triclinic ordered SnS1.5Se0.5 (space group P-1); LDA (VWN) (remark: doubtful: it includes the strain energy of another functional's geometry); relative energy vs. Cm ordering: -1.975 meV per atom